Computed values

When PdReTe4 in P-3m1 (at 3 GPa) is calculated with rev-vdW-DF2, the relative volume variation is -4.783 %.
When C4 Ge1 Pb5 in P3m1, no. 156 (P = 2 GPa) is calculated with DFT (r2SCAN), the relative volume variation is -2.511 %.
We ran PBE+D3(BJ) on Al1 B2 N3 in P6_3/mmc, no. 194 (P = 1.5 GPa) and found that its relative volume variation is -4.928 %.
We ran DFT (r2SCAN) on B1 O4 V1 in I-4, no. 82 (P = 2 GPa) (remark: doubtful) and found that its relative volume variation is -10.02 %.
When ordered GaAl0.5In0.5O3 in R3, no. 146 (P = 6 GPa) is calculated with DFT-PBEsol, the relative volume variation is -2.785 %.
We ran DFT-PBE on N7 Nb1 Ti6 in R-3m, no. 166 (P = 9 GPa) and found that its relative volume variation is -2.963 %.
We ran DFT-PBEsol on As2 Bi1 Mg3 P1 in P-6m2, no. 187 (P = 1 GPa) and found that its relative volume variation is -2.160 %.
We ran DFT-PBE on ordered Zr0.5Ti0.5O2 in P-4m2, no. 115 (P = 4 GPa) and found that its relative volume variation is -2.558 %.
We ran PBE+D3(BJ) on Bi1 Sb1 Te3 in R3m, no. 160 (P = 3 GPa) and found that its relative volume variation is -5.806 %.
When PbZnSiS4 in R3m (at 6 GPa) is calculated with PBE+D3(BJ), the relative volume variation is -12.46 %.
We ran DFT-PBEsol on ordered Ge0.5Sn0.5S0.5Se0.5 in R3m, no. 160 (P = 8 GPa) and found that its relative volume variation is -10.88 %.
When Cl1 Nb1 P1 in P-6m2, no. 187 (P = 1.5 GPa) is calculated with PBE+D3(BJ), the relative volume variation is -2.642 %.